Calculated properties

DFT-LDA gives Zn3TiRh4 (P4/mmm) (on the lattice of Al3TiRh4) a D(E) averaged from about 0.2 eV below to about 0.2 eV above E_F of 0.373 states/eV per atom.